Task: estimate the r2SCAN meta-GGA result for CaRh4B4 [P42/n].
Answer: mean interband ε″ (800–2500 nm) 17

Q: What does r2SCAN meta-GGA give for Sc3CoAl3Si2 [P-62m]?
A: The mean interband ε″ (800–2500 nm) is 17.

Q: What does r2SCAN meta-GGA give for Ti4RhCu [P4/mmm]?
A: The mean interband ε″ (800–2500 nm) is 44.

Task: estimate the r2SCAN meta-GGA result for Ta3Ga [I-4].
Answer: mean interband ε″ (800–2500 nm) 44

Task: estimate the r2SCAN meta-GGA result for Ti3Pd2Si3 [Cmcm].
Answer: mean interband ε″ (800–2500 nm) 36

Q: What does r2SCAN meta-GGA give for Ba2Pt3Zn [Pmm2]?
A: The mean interband ε″ (800–2500 nm) is 13.

Q: What does r2SCAN meta-GGA give for ThPtGa [P-62m]?
A: The mean interband ε″ (800–2500 nm) is 31.

Q: What does r2SCAN meta-GGA give for Ir3Ge4 [C2/m]?
A: The mean interband ε″ (800–2500 nm) is 15.

Q: What does r2SCAN meta-GGA give for Y2Ir4AlGe3 [P-4m2]?
A: The mean interband ε″ (800–2500 nm) is 31.

Task: estimate the r2SCAN meta-GGA result for Zr2CuZn16 [R3m].
Answer: mean interband ε″ (800–2500 nm) 39

Q: What does r2SCAN meta-GGA give for YHfGe [I4/mmm]?
A: The mean interband ε″ (800–2500 nm) is 19.

Task: estimate the r2SCAN meta-GGA result for LaTa2Al4 [I4/mmm].
Answer: mean interband ε″ (800–2500 nm) 32

Q: What does r2SCAN meta-GGA give for TaCrPt2 [P4/mmm]?
A: The mean interband ε″ (800–2500 nm) is 31.

Q: What does r2SCAN meta-GGA give for V4SiC3 [P63/mmc]?
A: The mean interband ε″ (800–2500 nm) is 41.

Q: What does r2SCAN meta-GGA give for La2RhAg [P21/m]?
A: The mean interband ε″ (800–2500 nm) is 29.

Task: estimate the r2SCAN meta-GGA result for Pt2Ag7Au2 [C2/m].
Answer: mean interband ε″ (800–2500 nm) 39